Relaxed structures from a DFT study of the reaction Mo(C6H6)2* → Mo(cyclo[CCHCHCHCHCH])(C6H6)* + H* on Si-terminated tetragonal MoSi2(112) precovered with 6.1 Cl per nm²

They can include metastable forms and reference structures, such as a clean host or a free molecule. Learned potentials proposed many of the starting structures, and made any amorphous part.

A slab (Cl10Mo32Si80), relaxed in rev-vdW-DF2 with the first 64 atoms held:
122
Lattice="12.8556 0 0 -0.0108 12.8556 0 0 0 27.5" pbc="T T F"
Si 0.033 0.033 6
Si 6.461 0.033 6
Si 3.244 3.247 6
Si 9.672 3.247 6
Si 0.028 6.461 6
Si 6.456 6.461 6
Si 3.239 9.675 6
Si 9.667 9.675 6
Si 4.03 0.817 6.673
Si 10.458 0.817 6.673
Si 0.814 4.031 6.673
Si 7.242 4.031 6.673
Si 4.025 7.245 6.673
Si 10.453 7.245 6.673
Si 0.808 10.459 6.673
Si 7.236 10.459 6.673
Mo 1.63 1.631 7.321
Mo 8.058 1.631 7.321
Mo 4.841 4.845 7.321
Mo 11.269 4.845 7.321
Mo 1.624 8.059 7.321
Mo 8.052 8.059 7.321
Mo 4.836 11.273 7.321
Mo 11.263 11.273 7.321
Si 5.657 2.445 7.968
Si 12.085 2.445 7.968
Si 2.44 5.659 7.968
Si 8.868 5.659 7.968
Si 5.652 8.873 7.968
Si 12.079 8.873 7.968
Si 2.435 12.087 7.968
Si 8.863 12.087 7.968
Si 0.015 0.015 8.641
Si 6.443 0.015 8.641
Si 3.226 3.229 8.641
Si 9.654 3.229 8.641
Si 0.01 6.443 8.641
Si 6.438 6.443 8.641
Si 3.221 9.657 8.641
Si 9.649 9.657 8.641
Mo 4.042 0.829 9.289
Mo 10.47 0.829 9.289
Mo 0.826 4.043 9.289
Mo 7.253 4.043 9.289
Mo 4.037 7.257 9.289
Mo 10.465 7.257 9.289
Mo 0.82 10.471 9.289
Mo 7.248 10.471 9.289
Si 1.642 1.643 9.937
Si 8.069 1.643 9.937
Si 4.853 4.857 9.937
Si 11.281 4.857 9.937
Si 1.636 8.071 9.937
Si 8.064 8.071 9.937
Si 4.847 11.285 9.937
Si 11.275 11.285 9.937
Si 5.639 2.427 10.609
Si 12.066 2.427 10.609
Si 2.422 5.641 10.609
Si 8.85 5.641 10.609
Si 5.633 8.855 10.609
Si 12.061 8.855 10.609
Si 2.417 12.069 10.609
Si 8.845 12.069 10.609
Mo 6.453 0.022 11.244
Mo 3.232 3.239 11.226
Mo 0.018 6.453 11.218
Mo 0.022 0.03 11.269
Mo 9.675 3.242 11.265
Mo 6.454 6.439 11.262
Mo 3.222 9.656 11.258
Mo 9.658 9.667 11.266
Si 4.02 0.84 11.853
Si 10.473 0.812 11.87
Si 7.24 4.034 11.869
Si 0.786 4.113 11.867
Si 4.031 7.247 11.878
Si 10.407 7.285 11.855
Si 0.81 10.448 11.856
Si 7.255 10.434 11.995
Si 1.669 1.548 12.634
Si 11.315 4.747 12.633
Si 4.813 4.8 12.647
Si 1.607 8.009 12.636
Si 8.057 1.611 12.735
Si 8.038 8.049 12.742
Si 4.852 11.253 12.714
Si 11.265 11.229 12.761
Mo 5.63 2.396 13.149
Mo 12.095 8.842 13.143
Mo 12.038 2.377 13.218
Mo 2.441 5.628 13.155
Mo 8.812 5.6 13.205
Mo 5.577 8.814 13.165
Mo 2.402 12.043 13.162
Mo 8.847 12.077 13.155
Si 9.676 3.183 13.805
Si 6.453 6.406 13.808
Si 3.222 9.642 13.814
Si 0.034 12.818 13.835
Si 6.498 12.833 13.836
Si 9.769 9.476 13.873
Si 11.149 6.651 14.05
Si 1.443 3.481 14.069
Si 4.152 0.607 14.288
Si 10.495 0.599 14.483
Si 3.742 3.46 14.468
Si 7.354 3.707 14.468
Si 0.607 6.716 14.505
Si 4.114 7.021 14.487
Si 0.806 10.365 14.48
Si 8.192 10.802 15.115
Cl 6.386 9.621 15.439
Cl 12.828 3.16 15.629
Cl 9.676 6.281 15.625
Cl 10.547 0.878 16.554
Cl 3.83 3.671 16.555
Cl 7.427 3.775 16.554
Cl 0.628 6.96 16.584
Cl 4.199 7.227 16.566
Cl 0.785 10.544 16.563
Cl 8.7 10.933 17.107
